First-principles data

crystal  system  theory  remark  result
the gas-phase dissociative electron attachment e⁻ + PH(CF3) → P(CF3) + H⁻  -  PBE0-D3(BJ)//ωB97X-D3(BJ)  not checked against measurements  thermochemical onset at 0 K 2.62 eV
the reaction Pt(Cp)* → Pt(cyclo[CCHCHCHCH])* + H* on Si-terminated PtSi(011) (axes b < a < c)  -  optB88-vdW//rev-vdW-DF2  this method puts whole depositions too far uphill  ΔE$_{rxn}$ (species adsorbed separately) -0.26 eV
the reaction Ru(CH2CHCHCH2)(PhEt)* → Ru(CH2CHCHCH)(PhEt)* + H* on Ru(0001) precovered with 3.8 NH per nm²  1.59 nm² cell, PhEt: ethylbenzene  RPBE//rev-vdW-DF2  -  apparent activation energy relative to the gas-phase reactant 1.73 eV; transition-state destabilisation relative to the clean surface, both energies referenced to the gas (positive = less stable) 1.29 eV
elementary step SiCl$_{2}$F* + * → SiCl$_{2}$* + F* on tetragonal MoSi$_{2}$(112) with Si termination  -  rev-vdW-DF2  this method missed its lab check; the saddle has no imaginary mode on a rigid slab  intrinsic activation energy of the surface step, from the adsorbed reactant 0.42 eV